DFT results

crystal  space group  case  theory  result
ordered W0.5Mo0.5N  #51  -  PBE  mean atomic volume 10.2 Å³/atom
Mg1 O4 Sn2 Zn1  #44  at p = 3 GPa  r2SCAN+rVV10  me* 0.57 mₑ